InGaZnO4 in the amorphous state, In atom (bonded to 6 O; 3.08 Å from the defect) at interstitial H (charge +1; as a hydroxyl; nearest metals Ga at 2.4 Å, Zn at 2.5 Å, Zn at 2.7 Å, Zn at 2.8 Å and Ga at 2.9 Å) by DFT (r2SCAN) (remark: not checked against measurements; a learned potential made the glass; includes a lasting rearrangement of the glass; without the cell's charged background, about 0.2 eV higher per unit of positive charge; with the core hole its sign may differ) => initial-state In 1s binding-energy shift (relative to its element's mean in the defect-free film) 0.06 eV, initial-state In 1s binding-energy shift (relative to the same atom without the defect) -0.13 eV